First-principles data

formula & case & method & remark & result \\
\hline
α-SnO & Co at an interstitial site, with the pure elements as reservoirs & r2SCAN+rVV10 with HSE06 band edges & an unsure finite-size correction; a lower state may be missing; not checked against measurements & formation energy ΔEf with the Fermi level at the center of the bandgap 2.18 eV; stable charge state q at midgap EF 1 e \\
amorphous In-Ga-Zn-O (In:Ga:Zn = 4:2:3) & O atom (neighbours Zn at 1.88 Å (which has 4 O), In at 2.05 Å (4 O), In at 2.17 Å (6 O); 2.76 Å from the defect) at interstitial H (charge -1; as H on metal; nearest metals In at 2.0 Å, In at 2.0 Å, In at 2.3 Å, Zn at 3.0 Å and Zn at 3.0 Å) & r2SCAN ΔSCF & not checked against measurements; a learned potential made the glass; usually not the lowest form at this charge; includes a lasting rearrangement of the glass; without the cell's charged background, about 0.2 eV higher per unit of positive charge & ΔBE(O 1s) relative to the O mean in the defect-free film -0.81 eV \\
clean (110) facet of Mo & reaction Hf(NEtMe)4 → Hf(NEtMe)3* + NEtMe* (Hf(NEtMe)4 = tetrakis(ethylmethylamido)hafnium), 1.12 nm² cell, gas at 10 Pa & transition-state theory on rev-vdW-DF2//r2SCAN+rVV10 & this method missed its lab check on sticking probabilities; an unconfirmed saddle; crowded by its periodic images; the product can fall back, so it assumes a further step that takes 1 s; with estimated vibrations & lg(r_net / s⁻¹) per site, competing pathways excluded, T = 150 °C -0.8; lg(r_net / s⁻¹) per site, competing pathways excluded, T = 250 °C -0.8; lg(r_net / s⁻¹) per site, competing pathways excluded, T = 350 °C -0.7; lg(r_net / s⁻¹) per site, competing pathways excluded, T = 450 °C -0.7 \\
monolayer WS2 & recoil ejection of S from the surface, kick 25° from the outward normal at a random open azimuth to the S atom, which has 3 S-W bonds to the surface and is outermost, 1.39 nm² cell at 0 K, one trajectory after a recoil of 6.614 eV & r2SCAN molecular dynamics & - & mag. moment on the S (atomic spheres, 234.42 fs) 1.12 Bohr magnetons \\
pair of neutral Ca and Ti atoms in vacuum & lowest electronic state found, relative to the separate atoms & scalar-relativistic MP2 & not checked against measurements; less sure, as one determinant describes the pair poorly & interatomic potential energy U(r) at r = 2 Å 2.777 eV; interatomic potential energy U(r) at r = 2.2 Å 2.192 eV \\
gaseous AlC6Cl2H11O in the saturated vapor over solid Al2(C6H11O)2Cl4 (C6H11O has SMILES [O-]C1CCCCC1) & molecular crystal, space group P-1, 1 formula unit per primitive cell & r2SCAN+rVV10//rev-vdW-DF2 & the same calculation in rev-vdW-DF2 missed its lab check on differences between like compounds; melting and decomposition are ignored & mole fraction x at the 1 Torr vapor-pressure temperature 8.8e-12 \\
a 4-layer stack of H-MoTe2 in AbA CaC AcA CaC stacking & sites lettered from the bottom, anions in capitals & rev-vdW-DF2 & not checked against measurements & a (constrained to the monolayer lattice constant aML) 3.523 Å; interlayer binding energy per interface 23.63 meV/Å²; dipole potential step (upper vacuum relative to lower vacuum) 57.8 mV; OOP 2D polarization (positive when pointing up) 0.512 pC/m \\
amorphous TiO2 with 4.1 OH per nm² & bis(acetylacetonato)dioxomolybdenum adsorbed, 1.46 nm² cell & optB88-vdW//r2SCAN+rVV10 & not checked against measurements; a lower, reacted state exists; one patch of a glass that a learned potential made & adsorption energy for molecular (undissociated) adsorption, negative if favourable -1.87 eV \\
gaseous Mo(OMe)4 & - & ωB97M(2)//PBE0-D3(BJ) & a ground state's spin is unsure & E(S = 1) − E(S = 0) 14.1 kJ/mol \\
gas-phase reaction AlMeCl2 + HF → AlMeFCl + HCl & - & PBE0-D3(BJ) & not checked against measurements; the saddle lies below the separated products; the reactants first form a complex; the barrier from the reactants' complex may be much higher & one-step activation enthalpy at 298 K relative to the separated reactants -42.4 kJ/mol; single-step activation entropy from isolated reactants at T = 298 K, p = 1 bar -137 J/(mol K) \\
interstitial F in amorphous Ga2O3 & at a site where it rests at charge -1 as a fluoride ion, with F bonded to Ga at 2.01 Å, Ga at 2.02 Å, Fermi level at the conduction band minimum, against ½F2 & HSE06 & a learned potential made the glass; not checked against measurements; one site in one model & defect formation energy, q = -1 -3.91 eV \\
the gas-phase reaction Al(CH3CH(CH3)O)(CH3)2 → Al(CH3CH(CH3)O)(CH3) + CH3 & - & optB88-vdW//PBE0-D3(BJ) & not checked against measurements & enthalpy of reaction at 298 K 324.4 kJ/mol \\
hydrogen-terminated 4H-SiC(0001) surface with one H bonded to each topmost Si & reaction Mo(CO)6 → Mo(CO)5* + CO, 0.98 nm² cell, gas at 10 Pa & transition-state theory on optB88-vdW//r2SCAN+rVV10 & r2SCAN+rVV10 missed its lab check on sticking probabilities; on the hexagonally stacked one of this polytype's two terraces; the saddle may be that of another motion & lg(r_net / s⁻¹) per site, competing pathways excluded, T = 150 °C -12.5; lg(r_net / s⁻¹) per site, competing pathways excluded, T = 250 °C -9.9; lg(r_net / s⁻¹) per site, competing pathways excluded, T = 350 °C -8.0; lg(r_net / s⁻¹) per site, competing pathways excluded, T = 450 °C -6.7 \\
SiH4 on a distorted clean cubic TaN(100) surface & coverage 0.65 per nm², intact & r2SCAN+rVV10 & distant slab atoms move, so it may depend on the cell's size; the thin slab distorts; the surface is metastable, as it has a lower form; at best metastable, as a reacted form is lower in r2SCAN+rVV10 & d_min(H_ads-Ta_surf) 1.97 Å; d_min(Si_ads-N_surf) 1.74 Å; largest change in Si-H bond length on adsorption 0.217 Å \\
clean TiN (100) facet & reaction Ru(tmm)(CO)3 → Ru(tmm)(CO)2* + CO* (Ru(tmm)(CO)3 = tricarbonyl(trimethylenemethane)ruthenium) at a full inhibitor layer of 1-hexyne (bound by BuCCH → C6H9* + ½ H2; 5.6 per nm²), 1.78 nm² cell & rev-vdW-DF2//r2SCAN+rVV10 & not checked against measurements; the inhibitors move aside, over an unknown barrier & reaction energy from the separated reactants to the adsorbed products 1.67 eV \\
clean (111) facet of Cu & reaction [I]* + Ru(EtCp)2 → EtCp* + [I]Ru(EtCp) (Ru(EtCp)2 = bis(ethylcyclopentadienyl)ruthenium) at a full inhibitor layer of iodoethane (bound by EtI → C2H5* + I*; 2.7 per nm²), less one molecule per cell,, 1.48 nm² cell & optB88-vdW//r2SCAN+rVV10 & not checked against measurements & reaction energy from the separated reactants to the separated products 2.43 eV \\